DFT results

compound  system  functional  remark  monolayer thickness (top atom of the uncoated surface to top atom of the molecules, excluding H) [Å]
bare Rh(111)  ordered monolayer of the phosphonic acid C4H11O3P (R-PO(OH)2 → RPO3* + H2, R = butyl), 3.22 molecules per nm², 1 per cell  rev-vdW-DF2  this kind of calculation missed its lab check  5.4